Q: What does SevenNet-0 (machine-learned potential) give for K₃PtO₂(100) (space group P4₂/mnm) (film 6.3 angstroms in thickness)?
A: The surface energy per unit area is 0.32 J m-2.

Q: What does DFT-PBEsol give for SnSi2 (space group I41/amd)?
A: The a is 4.092 Å, the lattice parameter c is 17.48 Å, the ρ_calc is 3.967 g/cm^3, the avg. NN distance rNN is 2.459 Å and the smallest separation between two non-hydrogen atoms is 2.403 Å.

Task: estimate the AM05 result for phosphorus on the tellurium site (next to 1 Cd and 3 Zn) in CdZn₅S₃Te₃ (space group P3m1) (1-in-9 replacement) (remark: doubtful: it includes the strain energy of another functional's geometry).
Answer: substitutional energy 0.31 eV

Task: estimate the DFT-PBE result for γ-NaAlO₂.
Answer: directional harmonic mean hole mass ⟨1/mh*⟩⁻¹ 2.510 m_0

Q: What does DFT (LDA) give for a 2D form of Sn₂S₃Se (space group Cm) (1 monolayer) (remark: doubtful)?
A: The IP is 6.60 eV.

Task: estimate the revPBE result for cobalt on the indium site in delafossite CuInO₂ (1-in-7 replacement).
Answer: total magnetic moment per cell 4 μ_B and maximum site-projected spin moment 2.795 μ_B

Q: What does HSE06@PBE give for the (100) surface of InAl2AsSb2 (space group I-4m2) (8.6 Å film)?
A: The EA is 3.81 eV.

Task: estimate the DFT-r2SCAN result for B₃SbAs₂(010) (space group Imm2) (film 15.7 angstroms in thickness).
Answer: IP 4.83 eV